First-principles data

Calculations on a helium interstitial defect in cubic NiSi2 in #225 (most stable site, He next to 8 Si and 6 Ni) with DFT (r2SCAN) yield a vibrational energy ħω of He in the fixed host (lowest of three modes) of 83 meV, a vibrational energy ħω of He in the fixed host (middle of three modes) of 83 meV and a vibrational energy ħω of He in the fixed host (highest of three modes) of 83 meV.
With DFT (r2SCAN), we obtain for a helium interstitial defect in cubic Pt in #225 (most stable site, He next to 2 Pt) (remark: run without spin, though r2SCAN would give the crystal moments) a vibrational energy ħω of He in the fixed host (lowest of three modes) of 44 meV, a vibrational energy ħω of He in the fixed host (middle of three modes) of 65 meV and a vibrational energy ħω of He in the fixed host (highest of three modes) of 112 meV.